First-principles data

AsMn2O5 (C2/c) by r2SCAN+U (remark: the magnetic order is undecided) => magnetic moment 0.00 μ_B/atom
CdF6Hg2 (P-62m) by HSE06 => calculated energy band gap 3.20 eV
C2TiW (Pnma) by r2SCAN => ρ_calc 9.94 g/cm^3, cohesive energy 7.31 eV atom⁻¹, density of states at the Fermi level 0.19 per eV per atom
LiN2V (P4_12_12) by r2SCAN => calculated energy band gap 1.21 eV
Ag(VO)2(PO4)2 (P21/c) by r2SCAN+U (remark: the magnetic order is undecided) => maximum local moment m_max 0.72 μB, μ0M 0.06 T
Cs6K20NaF27 (Fm-3m) by HSE06 => ΔEf -2.74 eV atom⁻¹
CoNaS2 (Fd-3m) by HSE06 => calculated energy band gap 1.90 eV
F6MgPb2 (I4/mmm) by HSE06 => calculated energy band gap 6.13 eV
SbAs7 (R3) by r2SCAN+rVV10 => ρ_calc 5.43 g/cm^3, E_compound − E_competing phases 50 meV/atom, cohesive energy 2.98 eV atom⁻¹
Ni3Ti4 (P6/mmm) by r2SCAN => ρ_calc 6.43 g/cm^3, E_compound − E_competing phases 30 meV/atom, cohesive energy 4.99 eV atom⁻¹, density of states at the Fermi level 0.90 per eV per atom
ClF3Hf (I4mm) by r2SCAN => calculated energy band gap 3.90 eV
Fe2Li3O8V3 (C2/m) by r2SCAN+U (remark: the magnetic order is undecided) => magnetic moment 0.38 μ_B/atom